Calculated properties

[DFT (PBEsol)] Sr2CdO3 [Immm], (001) surface, 10.4 Å film: calculated lowest direct band-gap energy E_dir = 1.262 eV